Computed values

CF on O-precovered Ru(0001) (quarter monolayer, hcp hollows, 2×2 periodicity), coverage 0.99 × 10¹⁴ cm⁻², molecular state | vdW-DF2 (remark: not checked against measurements; at best metastable, as a reacted form is lower in r2SCAN+rVV10) | E_ads (negative for stable adsorption): -3.97 eV
cubic tungsten (Im-3m, No. 229), dissolved Co | r2SCAN (remark: this method missed its lab check on differences between solutes) | equilibrium E_a for diffusion via vacancies, from the ground-state site: 5.30 eV
cubic titanium nitride (Fm-3m, No. 225), [100] tensile test at a constant confining pressure of 4 GPa, other stresses relaxed, stress and strain measured from the hydrostatically compressed state | r2SCAN (remark: not checked against measurements; in r2SCAN an instability sets in before the peak) | theoretical tensile strength, taken at the first true-stress peak: 37.3 GPa | nominal tensile strain at the stress maximum: 15 %
amorphous 4:2:3 indium-gallium-zinc oxide, O atom (bonded to 1 In and 3 Zn at 1.96 to 2.20 Å), undefected host, quenched structure no. 5 | LAK on r2SCAN geometries (remark: such values missed their lab check; a learned potential made the glass) | C_Q (e²qQ/h) of ¹⁷O: 1.43 MHz
gas-phase ion-pair formation e⁻ + Ru(C4H6)(CO)2 → Ru(CO)2⁻ + 1,3-C4H6⁺ + e⁻, ligand: butadiene | PBE0-D3(BJ)//ωB97X-D3(BJ) (remark: not checked against measurements) | thermodynamic threshold energy at 0 K: 10.03 eV
Si(111), with one H on each top Si atom, etch step (*Si)GeH2(OH) + HF(g) → *SiH + GeH2F(OH)(g) (HF breaking the last Ge-Si back bond), 1.15 nm² cell | rev-vdW-DF2//r2SCAN+rVV10 (remark: not checked against measurements) | adsorption energy before reaction (negative if bound): -0.52 eV | overall reaction energy, separated reactants to separated products: -0.21 eV | reaction energy from the separated reactants to the adsorbed products, before desorption: -0.39 eV | energy to desorb the gaseous product: 0.17 eV
D513 Ni2Al3(11-20) / 4 atomic planes of hcp Ru(0001) / D513 Ni2Al3(11-20) junction, bottom layer first, near-coincidence cell with 2, 11 and 2 surface unit cells, strain no more than 3%, twist angles between neighbouring crystals' close-packed directions θ_1 = 2°, θ_2 = 2° | r2SCAN (remark: an idealized interface) | interlayer spacing (between the Ru and the upper Ni2Al3): 2.17 Å | shortest distance from Ru atoms in the ruthenium layer to Al atoms in the upper Ni2Al3: 2.52 Å | shortest distance from Ru atoms in the ruthenium layer to Ni atoms in the upper Ni2Al3: 2.49 Å
CH3C(O)CHC(CH2)O adsorbed on Pt(111) | rev-vdW-DF2 | nearest surface Pt distance from adsorbate C: 2.11 Å | nearest surface Pt distance from adsorbate O: 2.15 Å | longest C-C bond length in the adsorbate: 1.50 Å | longest C-O bond length in the adsorbate: 1.28 Å
CH3NCH2(ads) on β-Mo2N(001) (Mo/N-term.) | detailed balance with unit sticking on rev-vdW-DF2 (remark: this method missed its lab check on binding energies) | desorption rate constant at 200 °C, log10(k/s⁻¹): -8.4 | desorption rate constant at 300 °C, log10(k/s⁻¹): -3.8 | desorption rate constant at 400 °C, log10(k/s⁻¹): -0.6
monoclinic molybdenum oxytrichloride (P2_1/c, No. 14) | rev-vdW-DF2 (remark: not checked against measurements; has imaginary modes; open d shells are described poorly without a U) | harmonic enthalpy of formation at 298 K from solid Mo, O2 gas at 1 bar and Cl2 gas at 1 bar: -1.282 eV/atom
alpha-alumina (R-3c, No. 167), substitutional phosphorus impurity at the aluminum site (PAl), M_tot = 1 μ_B at q = +1, M_tot = 0 μ_B at q = 0 | r2SCAN (remark: one charge is never the lowest (negative U); such barriers missed their lab check, and real ones can be far lower) | E_b,n (classical, CC diagram, q = +1 before capture): 0.41 eV | Marcus electron-capture barrier, q = +1: 0.44 eV | classical hole-capture energy barrier from the crossing of the configuration-coordinate curves, initial charge 0: 0.90 eV | E_b (Marcus), hole capture, q = 0: 0.56 eV
splitting of chemisorbed Si3H8 into adsorbed SiH3SiH2SiH2 and a hydrogen adatom on Si-terminated CoSi2(111) | harmonic transition-state theory on rev-vdW-DF2 (remark: this method missed its lab check on barriers; an adsorbed state has a lower form, perhaps behind a barrier; the saddle is mainly another motion than the bond's breaking) | log10 of the forward rate constant in s⁻¹ at 200 °C: 9.5 | log10 of the forward rate constant in s⁻¹ at 300 °C: 10.0 | log10 of the forward rate constant in s⁻¹ at 400 °C: 10.4
amorphous In-Ga-Zn oxide (In:Ga:Zn = 10:1:1), In atom (bonded to 6 O; to 5 O without the defect; 2.51 Å from the defect) at interstitial H (charge +1; as a hydroxyl; nearest metals In at 2.5 Å, In at 2.6 Å, In at 2.8 Å, In at 2.9 Å and In at 2.9 Å) | LAK on r2SCAN geometries (remark: such values missed their lab check, which had only other elements; a learned potential made the glass; the structure isn't a minimum in HSE06; includes a lasting rearrangement of the glass) | ¹¹⁵In C_Q: -164 MHz
CH4 on clean NiAl(110), coverage 1.08 × 10¹⁴ cm⁻², molecular state | rev-vdW-DF2 (remark: the same calculation in r2SCAN+rVV10 missed its lab check) | E_ads (negative for stable adsorption): -0.11 eV
bare a-InGaZnO4, Si atom (in C6H18N3Si; bonded to 3 N, and to O of the surface) of reacted SiH(NMe2)3 (split into C6H18N3Si (on O and Zn) and H (on Ga)), 0.86 nm⁻² coverage | r2SCAN ΔSCF on r2SCAN+rVV10 geometries (remark: its lab check passed, but had no case like this; one small patch, and a learned potential made the glass; other products may be lower) | Si 2p3/2 core-level binding energy (CLBE, from the surface's pre-adsorption vacuum level, aligned to one measured peak): 107.48 eV
oxygen vacancy with 2 incorporated hydrogen atoms near the interface of amorphous HfO2 on amorphous InGa3Zn2O8, z = 2.5 Å into amorphous InGa3Zn2O8, with z = 0 at interface 1 | HISS (remark: one site in one model; the glass itself may hold the carrier; the passivant doesn't stay bonded at the defect; includes a wider rearrangement of the stack; the same calculation in HSE06 missed its lab check) | (+4/+2) charge transition level above the a-InGa3Zn2O8 VBM: 3.34 eV
gas-phase ion-pair formation e⁻ + Co(MeCp)H → CoH⁺ + MeCp⁻ + e⁻ | ωB97M-V//ωB97X-D3(BJ) (remark: not checked against measurements) | thermodynamic threshold energy at 0 K: 9.58 eV
Cu2O(100) with 5.6 bridging OH/nm² (model of native copper oxide), reaction Hf(OiPr)4 → Hf(OiPr)3* + OiPr* (with further changes of bonds; Hf(OiPr)4 = tetraisopropoxohafnium), lateral cell area: 1.43 nm² | HSE06-D3(BJ)//r2SCAN+rVV10 (remark: r2SCAN+rVV10 missed its lab check on barriers; a lower path may exist; crowded by its periodic images) | ΔE_TS (vs. separated reactants): -0.97 eV
gas-phase reaction HfCp2Cl2 → HfCp2Cl + Cl | RPBE//PBE0-D3(BJ) (remark: not checked against measurements) | 298 K enthalpy of reaction: 403.7 kJ mol⁻¹
tetragonal TiAlN2 (I4_1/amd, No. 141), O trapped at a vacancy of Al, O next to 2 Al and 3 Ti and 1 N, host N displaced off the lattice sites, including the vacancy's formation, O taken from O2 gas, removed Al referred to the pure element | r2SCAN (remark: not checked against measurements; a site further from the vacancy may bind it more) | heat of solution without zero-point correction: 1.65 eV | E_sol (with ZPE): 1.69 eV
clean Rh(111), O atom (bonded to 3 Rh of the surface) of reacted O3 (split into O (on Rh) and O2 (on Rh)), 1.01 nm⁻² coverage | r2SCAN ΔSCF on r2SCAN+rVV10 geometries (remark: other products may be lower) | binding energy E_b of the oxygen 1s level with respect to the Fermi energy after calibration to one experimental line: 529.80 eV
diamond-cubic Ge (Fd-3m), interstitial Fe, charge +1, 3 unpaired electrons, no free-carrier scattering, 1e20 defects/cm³ | r2SCAN + T-matrix and Boltzmann transport (remark: this method missed its lab check on dopants that give free carriers; leaves out scattering by the defect's spin or reorientation; rough, as its electronic state depends on the k-points; rough, as an atom is too loosely held to be harmonic) | LTC at 300 K with a 20 nm boundary MFP: 6.85 W/m-K | LTC at 300 K with a 100 nm boundary MFP: 13.1 W/m-K | LTC at 300 K with a 1000 nm boundary MFP: 20.1 W/m-K
Gd/Ta-codoped Hf0.5Zr0.5O2 in the antipolar Pbca phase, 6.25 cation% Gd and 6.25 cation% Ta, cell and ions relaxed to zero stress, single Hf14Zr14Gd2Ta2O64 SQS cell | LDA (remark: not checked against measurements) | shortest pseudocubic lattice parameter: 4.984 Å | second-longest pseudocubic lattice parameter: 5.031 Å | largest of the three pseudocubic cell lengths: 5.200 Å
surface monovacancy on fcc Ir(311), unreconstructed | r2SCAN (remark: not checked against measurements) | Vineyard attempt frequency along [0-11]: 44 THz | imaginary frequency of the transition state for diffusion along [0-11] (absolute value): 1.1 THz
clean (110) surface of tungsten in comparison with amorphous SiO2 bearing 4.1 OH per square nanometer, initial uptake of HfCl4 after the inhibitor trimethoxy(phenyl)silane (100 Pa; a full layer wherever it stays), precursor partial pressure 10 Pa | transition-state theory on r2SCAN+rVV10 (no better than guessing on published processes) (remark: this method missed its lab check on sticking probabilities; first steps on ideal surfaces, not a film's selectivity; one patch of a glass that a learned potential made; the slab has a lower form; this approach missed its lab check on selectivity; uptake on W(110) may be too high) | log10 of the relative uptake rate on W(110) versus SiO2 at 150 °C: 0.0 | log10 of the relative uptake rate on W(110) versus SiO2 at 250 °C: 0.0 | log10 of the relative uptake rate on W(110) versus SiO2 at 350 °C: 0.0
aqueous conversion of [Al(C6H13NO4)(OH)(H2O)4]²⁺ (octahedral, singlet, ligand bound by 1 carboxyl O, protonated at alcohol O ×2 and amine N) to [Al(C6H12NO4)(H2O)2]²⁺ (octahedral, singlet, ligand bound by 2 alcohol OH, 1 amine N and 1 carboxyl O, protonated at coordinated alcohol O ×2), balanced by liquid water; ligand, in any protonation state: bicinate | LC-ωPBE-D3(BJ)/SMD//B3LYP-D4 with no outer waters (remark: not checked against measurements) | standard Gibbs free energy change at 25 °C: -28.4 kJ mol⁻¹
gaseous FeCp(CO), name: carbonyl(cyclopentadienyl)iron | r2SCAN-D4//ωB97X-D3(BJ) (remark: not checked against measurements) | vertical IE: 7.54 eV | vertical electron affinity: 0.57 eV | EA (adiabatic): 0.86 eV | vertical detachment energy of the anion: 0.99 eV
an isolated pair of neutral Y atoms, lowest electronic state found, head-on collision, by centre-of-mass energy | scalar-relativistic ωB97M-V (remark: not checked against measurements) | r_min(E = 1000 eV): 0.644 Å | r_min(E = 3000 eV): 0.4621 Å
second intermediate in the aqueous cleavage of the Si-O bond of SiH-O at a corner of the cage Si4O6, whose other corners bear H (a cluster model of hydrogen silsesquioxane) by OH⁻, 3 further explicit waters, etchant at 1 mol/L, associative path; at this point: adduct | B3LYP-D4/C-PCM | Si–O distance to the leaving group: 1.885 Å
tetragonal molybdenum disilicide (I4/mmm, No. 139) | r2SCAN + defect scattering theory (remark: not checked against measurements; this defect holds the excess only above a site fraction of about 6e-09 at 400 °C; only the initial slope, as a whole at.% may add far less; may not be converged with the cell's size; it's magnetic in only some functionals) | residual resistivity per at.% excess Mo in the dilute limit, with Mo_Si antisite defects: 39.4 μΩ-cm
wz-AlN with Hf and compensating vacancies on 6.25% and 2.08% of the cation lattice sites, respectively, cell and ions relaxed to zero stress, single Al44Hf3N48 SQS cell | PBEsol (remark: the same calculation in r2SCAN+rVV10 missed its lab check) | ε∞ (E ⊥ c): 4.78 | ε∞ (E ∥ c): 5.02
H2O on a free-standing WSe2 monolayer, coverage 0.66 × 10¹⁴ cm⁻², molecular state | RPA+rSE@PBEsol//r2SCAN+rVV10 (remark: not checked against measurements; probably bound too strongly, as single excitations are large) | E_ads (negative for stable adsorption): -0.13 eV